HSE06 gives the N_O–N_O center in c-In2O3 (q = +2, S = 1, approximate C2 symmetry) a net spin on all the In atoms of 0.14 electrons, a net spin on all the N atoms of 1.67 electrons and a net spin on all the O atoms of 0.18 electrons.